1. full-Heusler ScAu2Al, gallium atom occupying an aluminum lattice site, 1 in 8: PET-OMAD-S (machine-learned potential) substitutional energy 0.3 eV
2. Ge2SbTe4(110) (C2/m), 3.9 Å film: HSEsol (remark: doubtful: it includes the strain energy of another functional's geometry) surface energy per unit area 0.3 J m-2
3. Ca4PoTe3 (Pm-3m): GGA-PBEsol total (electronic + ionic) dielectric constant 13
4. barium thorium copper selenide (Ba2ThCu2Se5) (C2/m): HSE shortest interatomic distance 2.457 Å
5. MgAl2O4 spinel (Fd-3m), zinc atom occupying a magnesium lattice site, 1 in 8: r²SCAN substitutional energy 2.5 eV
6. Au2Ag4In3Sn (Amm2): vdW-DF3-opt2 D(E) averaged from about 0.4 eV below to about 0.4 eV above EF 0.300 states/eV per atom
7. BaGaP2O8 (P-3), neutral interstitial gallium, 36-atom cell, from the pure elements: r2SCAN+D3(BJ)-ATM+SOC formation energy -6.7 eV
8. scandium nickel carbide (Sc3NiC4) (Immm), (100) surface plane, 8.5 Å film: GGA-PBEsol D(E) averaged from about 0.2 eV below to about 0.2 eV above EF 0.515 states/eV per atom
9. magnesium niobium oxide (Mg2Nb2O7) (C2/m), (010) surface plane, 4.4 Å film: HSE calculated band gap Eg 5.3 eV
10. intermetallic Ag4Zn5(100) (I4/mmm), 8.2 Å film: r2SCAN+SOC (remark: doubtful: it includes the strain energy of another functional's geometry) surface energy per unit area 1.1 J m-2
11. intermetallic TaNi5 (F-43m): vdW-DF3-opt2 D(E) averaged from about 0.4 eV below to about 0.4 eV above EF 0.918 states/eV per atom
12. Nb3Ni (Pm-3n): HISS D(E) averaged from about 0.4 eV below to about 0.4 eV above EF 0.759 states/eV per atom
13. intermetallic Ni5Cu(101) (P4/mmm), 7.2 Å film: LDA D(E) averaged from about 0.2 eV below to about 0.2 eV above EF 1.634 states/eV per atom, spin polarisation of the electronic states near the Fermi level -78.66 %, largest atomic spin magnetic moment 0.722 Bohr magnetons
14. Hf2Ta2C3N (Pmmm), neutral antisite tantalum on the hafnium sublattice (next to 4 C and 2 N), 32-atom cell, from the pure elements: r2SCAN+SOC (remark: doubtful: it includes the strain energy of another functional's geometry) formation energy 1.4 eV
15. AgBSe2 (I-42d): r²SCAN volume per atom 19 Å³ per atom
16. KCd2Zn2As3 (R-3m), (11-20) surface, 4.2 Å film: GGA-PBEsol electron affinity χ 2.9 eV